According to transition-state theory on r2SCAN+rVV10 (no better than guessing on published processes), the initial uptake of HfCl4 after the inhibitor benzotriazole (100 Pa; a full layer wherever it stays) on bare W(110) versus amorphous SiO2 with 4.1 OH per nm² (precursor at 10 Pa) (remark: this method missed its lab check on sticking probabilities; first steps on ideal surfaces, not a film's selectivity; one patch of a glass that a learned potential made; the slab has a lower form; this approach missed its lab check on selectivity; uptake on SiO2 may be too low; uptake on W(110) may be too high) has a log10 of the ratio of the uptake rate on W(110) to that on SiO2 at 150 °C of 0.0 and a log10 of the ratio of the uptake rate on W(110) to that on SiO2 at 250 °C of 1.4.